Computed values

Task: estimate the r2SCAN+rVV10 result for the reaction O-Zr(NMe2)3* + O3 → O-Zr(NMe2)2(NMeCH2-OOOH)* (oxidant's insertion; following O-H* + Zr(NMe2)4 → O-Zr(NMe2)3* + HNMe2; the grafted Zr is bonded to two O of the surface) on hydroxylated monoclinic ZrO2(-111) with 4.5 bridging OH/nm² (1.33 nm² slab cell).
Answer: C-O distance at the transition state (a bond that the reaction forms) 3.51 Å, H-O distance at the transition state (a bond that the reaction forms) 1.29 Å, C-H distance at the transition state (a bond that the reaction breaks) 1.29 Å and lower bound on the transition state's imaginary frequency 760 cm-1

Task: estimate the ωB97M-V//ωB97X-D3(BJ) result for gaseous HN3 (name: hydrazoic acid).
Answer: change in the cation's energy on relaxing from the neutral's geometry -0.05 eV

Task: estimate the a collision-limit estimate on ωB97M(2)//PBE0-D3(BJ) result for the gas-phase reaction SiCl(NMe2)3 → SiCl(NMe2)2 + NMe2 (remark: not checked against measurements).
Answer: log10 of an upper bound on the high-pressure rate constant in s⁻¹ (200 °C) -26.0, log10 of an upper bound on the high-pressure rate constant in s⁻¹ (300 °C) -17.9 and log10 of an upper bound on the high-pressure rate constant in s⁻¹ (400 °C) -12.3

Task: estimate the r2SCAN + defect scattering theory result for a N_Al center in Al3Hf in I4/mmm (Al 2b site, D0_22 structure) (remark: not checked against measurements).
Answer: residual resistivity in the dilute limit (averaged over directions) 42.2 μΩ cm per at.%, residual resistivity in the dilute limit (along a) 42.0 μΩ cm per at.% and residual resistivity in the dilute limit (along c) 42.8 μΩ cm per at.%

Task: estimate the LAK on r2SCAN geometries result for an O atom (neighbours Ga at 1.82 Å (which has 4 O), Ga at 1.86 Å (4 O), In at 2.16 Å (4 O); 2.82 Å from the defect) at interstitial H (charge -1; as H on metal; nearest metals In at 1.7 Å, Ga at 2.5 Å, Ga at 2.6 Å, Zn at 3.2 Å and Ga at 3.3 Å) in amorphous multicomponent oxide with In, Ga and Zn cations in a mole ratio of 2:2:1 (remark: such values missed their lab check; a learned potential made the glass; usually not the lowest form at this charge; includes a lasting rearrangement of the glass).
Answer: quadrupole coupling C_Q of ¹⁷O 5.28 MHz and field-gradient asymmetry η 0.47

Q: What does r2SCAN on r2SCAN+rVV10 geometries give for an m-HfO2 (001) slab in vacuum (P21/c, 4 cation layers) (2 H2O adsorbed on each surface per 26 Å² cell) (remark: not checked against measurements)?
A: The energy relative to the bulk monoclinic (P21/c) phase and free H2O at 0 K is -34.3 meV per cation.

Task: estimate the r2SCAN + Landauer transport result for Cu substituting for Al at the asymmetric 31° grain boundary (-5 -3 4)/(-3 2 1) in θ-CuAl2 (lowest arrangement found, 1.81 antisite atoms per nm²) (remark: this method missed its lab check on pure metals' clean boundaries; includes any change in the boundary's own structure).
Answer: specific resistance added to the clean boundary's 0.047 fΩ m²

Task: estimate the RPBE//r2SCAN+rVV10 result for the reaction OctPO3H2 → C8H18O3P* + H* (by C-H scission; OctPO3H2 = octylphosphonic acid) on W (110), bare (lateral cell area: 1.48 nm²) (remark: not checked against measurements).
Answer: reaction energy (from the separated reactants to the adsorbed products, with the surface annealed) -0.13 eV

Task: estimate the HSE06 band edges on the r2SCAN+rVV10 line-up result for a shorted TiC/BaTiO3/TiC ferroelectric capacitor (tetragonal P4mm film, all layers (001)-oriented) (17 cation planes thick, ending in BaO, rock-salt TiC strained to fit the film, abrupt single-domain model) (remark: this method missed its lab check; the electrode is strained by up to 8.2%; carriers spilled into the film in r2SCAN+rVV10, so barriers and fields reflect a pinned band edge, not the interface).
Answer: electron barrier (interface that the polarization points away from) 0.18 eV, electron barrier (interface that the polarization points toward) 0.49 eV, hole barrier (interface that the polarization points away from) 3.16 eV and hole barrier (interface that the polarization points toward) 2.85 eV

Task: estimate the r²SCAN result for an O atom (bonded to 1 Ga and 3 Zn; 3.17 Å from the defect) at interstitial H (charge +1; as a hydroxyl; nearest metals Ga at 2.4 Å, Zn at 2.5 Å, Zn at 2.5 Å, Zn at 2.6 Å and Zn at 2.8 Å) in gallium zinc oxide (amorphous, 1 Ga per 2 Zn) (remark: such values missed their lab check; a learned potential made the glass; includes a lasting rearrangement of the glass).
Answer: quadrupole coupling C_Q of ¹⁷O 1.61 MHz and field-gradient asymmetry η 0.75

Q: What does PBE0-D3(BJ) give for the gas-phase reaction AgCl(N2) → AgCl + N2?
A: The Ag-N distance to the leaving ligand in the reactant is 2.097 Å, the total Wiberg-Mayer bond order to the leaving ligand is 0.28, the relaxed force constant of the bond that breaks is 84 N/m, the Bader charge on the leaving ligand in the reactant is 0.01 e and the electronic dissociation energy to unrelaxed fragments is 57 kJ/mol.

Q: What does ωB97M-V without VV10//ωB97X-D3(BJ) give for gaseous SnEtCl (name: chloro(ethyl)tin)?
A: The dipole moment is 2.88 D.

Task: estimate the PBE0-D3(BJ)//ωB97X-D3(BJ) result for the reactant complex of the gas-phase abstraction Ir(EtCp)(cod) + H → Ir(cyclo[C(CHCH3)CHCHCHCH])(cod) + H2 (doublet; cod: 1,5-cyclooctadiene) (remark: not checked against measurements).
Answer: enthalpy at 298 K relative to the separated reactants -1.2 kJ/mol

Q: What does rev-vdW-DF2 give for one P atom filling a monovacancy 3.6 Å beneath the Cu(100) surface (remark: this method missed its lab check on pure metals)?
A: The substitution energy (P taken from gaseous PH3 minus 3/2 H2, Cu returned to solid Cu) is -0.18 eV and the segregation energy (from the like site 5.4 Å deep, negative if this site is favored) is 0.04 eV.

Task: estimate the PBEsol ΔSCF on r2SCAN+rVV10 geometries result for a Cl atom (in BCl; bonded to B) of the adsorbed product of the step O-H* + O-BCl2* → (O)2BCl* + HCl (earlier: BCl3 binds at O-H and loses Cl as HCl) on non-crystalline SiO2 carrying 4.1 OH per nm² of surface (surface coverage 0.69 nm⁻²) (remark: not checked against measurements; one small patch, and a learned potential made the glass; the surface is metastable, as it has a lower form; the product may have lower forms).
Answer: core-level Cl 2p3/2 binding-energy shift (relative to Cl bonded to B in gaseous BCl3) -1.10 eV

Q: What does r2SCAN+rVV10 give for Hf(NEtMe)4 adsorbed on Si(110), with one H on each top Si atom (molecular adsorption, coverage 0.60 nm⁻²)?
A: The net Bader charge on the adsorbate is 0.00 e and the vacuum level shift on adsorption is -0.10 eV.

Task: estimate the r2SCAN ΔSCF on HSE06 geometries result for the mean line of the regular Si atoms inside the amorphous SiO2 in a stack of nitrided SiO2 film on a 4H-SiC(11-20) substrate (remark: one small model of the interface; the frozen core made Si's shifts 12% too large in test molecules; includes this model's interface dipole).
Answer: core-level Si 2p binding-energy shift (relative to the mean line inside the 4H-SiC) 2.86 eV

Q: What does B2GP-PLYP-D3(BJ)//ωB97X-D3(BJ) give for the gas-phase dissociative electron attachment e⁻ + Co(SiH3)(CO) → Co(CO) + SiH3⁻ (remark: not checked against measurements)?
A: The thermochemical threshold energy at 0 K is 1.67 eV.

Q: What does r2SCAN + a Boltzmann-Landauer line model give for a polycrystalline fluorite CoSi2 interconnect line with a 2 nm nonconducting liner (trench twice as deep as wide, 295 K, diffuse walls, grains as long as the conductor is wide) (remark: not checked against measurements; some of the line model's inputs missed their lab checks; the grain boundaries' resistance may not be converged; a grain boundary is taken without spin, though a magnetic state lies lower; the grain boundaries' resistance may depend on the cell)?
A: The resistance per length (10 nm wide trench) is 5350 Ω/μm, the resistance per length (15 nm wide trench) is 1160 Ω/μm, the resistance per length (20 nm wide trench) is 448 Ω/μm and the resistance per length (50 nm wide trench) is 33.6 Ω/μm.

Task: estimate the HSE06 on r2SCAN geometries result for a Ga atom (bonded to 4 O; 3.89 Å from the defect) at an O vacancy (charge 0; the missing O was bonded to 3 In; nearest metals In at 1.9 Å, In at 2.0 Å, In at 2.1 Å, Zn at 2.9 Å and Ga at 3.4 Å) in a-InGaZnO4 obtained at a quenching rate of 3 K ps⁻¹ (remark: such values missed their lab check; a learned potential made the glass).
Answer: quadrupole coupling C_Q of ⁷¹Ga 22.9 MHz

Task: estimate the r2SCAN+rVV10 with HSE06 band edges result for an Ag_Ge center in α-GeTe (at the chemical-potential limit giving the lowest formation energy, Δμ(Ag) = -0.12 eV, Δμ(Ge) = -0.06 eV (elemental references)) (remark: not checked against measurements).
Answer: formation energy with Fermi level at valence band top (charge -1) 0.11 eV and formation energy with Fermi level in mid gap -0.25 eV

Q: What does r²SCAN give for a H_i center in hafnon (HfSiO4) (charge -1, C2h symmetry, local vibrational mode: the 2nd highest of 2, a bend or wag of H across its bonds to Si and Si)?
A: The share of the mode's kinetic energy (on the defect's H) is 0.95 and the angle of the motion from the c axis (for the defect's H) is 30 degrees.

Task: estimate the r²SCAN result for an O atom (bonded to 1 In and 2 Zn; to 1 In and 3 Zn without the defect; 3.80 Å from the defect) at interstitial H (charge +1; as a hydroxyl; nearest metals Zn at 2.5 Å, In at 2.5 Å, Zn at 2.8 Å, In at 2.8 Å and Zn at 2.8 Å) in amorphous In-Ga-Zn oxide (In:Ga:Zn = 1:3:6) (remark: not checked against measurements; a learned potential made the glass; without the cell's charged background, about 0.2 eV higher per unit of positive charge; with the core hole its sign may differ).
Answer: initial-state O 1s binding-energy shift (relative to its element's mean in the defect-free film) -0.53 eV and initial-state O 1s binding-energy shift (relative to the same atom without the defect) -0.51 eV

Task: estimate the PBEsol result for a molybdenum adatom on palladium (100) (remark: the adatom is metastable, as it's lower once it enters or rearranges the surface; functionals disagree on its spin).
Answer: distance to the nearest Pd atom (at its lowest site) 2.34 Å, height above the clean surface's outermost atom (at its lowest site) 0.90 Å, Bader charge (at its lowest site) 0.90 e and magnitude of its Hirshfeld spin moment (at its lowest site) 0.00 μB